DFT results

crystal  space group  functional  result
ZnNi2O3(O2)  C2/m, #12  HSE06  size of the largest magnetic moment inside any nickel atomic sphere 1.42 μB; size of the largest magnetic moment inside any oxygen atomic sphere 0.42 μB
K3Co2Cl2F5  Imm2, #44  HSE06  size of the largest magnetic moment inside any cobalt atomic sphere 2.62 μB
Na2MnCr2O6  C2/m, #12  HSE06  size of the largest magnetic moment inside any manganese atomic sphere 2.69 μB; size of the largest magnetic moment inside any chromium atomic sphere 2.43 μB
MgCoF6  P-31c, #163  HSE06  size of the largest magnetic moment inside any cobalt atomic sphere 0.91 μB